formula	system	functional	remark	final-state (screening) contribution to the Zn 2p3/2 binding energy shift from the substrate line [eV]
hydroxylated wurtzite ZnO(0001), with 5.6 bridging OH per nm²	surface Zn atom (bonded to 3 O, and to Cl of the adsorbate; 1.4 Å below the adsorbate-free surface's top heavy atom; one of 3 alike) beside reacted BCl3 (split into BCl (on O) and 2 × Cl (on Zn)), coverage 0.92 per nm²	r²SCAN ΔSCF on r²SCAN+rVV10 geometries	its lab check passed, but had no case like this; the slab has an unscreened polarization field; other products may be lower	0.09